Calculated properties

hexagonal Sn6V6Y(20-21) slab in P6/mmm, hexagonal
functional: r²SCAN+rVV10
surface energy σ: 1.87 J/m2

monoclinic IrNiO4 in P2/c, monoclinic
functional: r2SCAN
remark: with spin-orbit coupling
decomposition energy (negative if stable): 55 meV atom⁻¹

pyrochlore Ru2Ca2O7
functional: PBEsol+DMFT at 600 K
magnetic-ion share of the DOS at whichever edge of that gap has the smaller share: 0.00 %

tetragonal Ba2TeF2(103) slab in I4/mmm, tetragonal
functional: r2SCAN
surface energy σ: 0.42 J/m2

orthorhombic GeS in Cmcm, orthorhombic
functional: r²SCAN+rVV10
ΔH_f: -0.21 eV per atom
experiment: GeS (Pnma): formation enthalpy -17 kcal/mol, or -0.369 eV/atom (298 K)

WC-type CrC in P-6m2
functional: r2SCAN
ρ: 6.49 g cm⁻³
decomposition energy (negative if stable): 89 meV atom⁻¹
cohesive energy (E_coh): 5.47 eV per atom
D(E_F): 0.30 per eV per atom

hexagonal SrLiPO4 in P61, hexagonal
functional: a learned potential, quasi-harmonic to first order, on a structure that the potential relaxed and DFT didn't
α_c (300 K, MLIP): 11.5 ×10⁻⁶ K⁻¹

TbPt3Zn2 in P63/mmc, (10-14) surface
functional: r2SCAN
surface energy σ: 1.43 J/m2